r²SCAN+rVV10 run on Cs2BaCdSb2 (Pmc21, no. 26) finished: magnetic moment = 0.00 μ_B/atom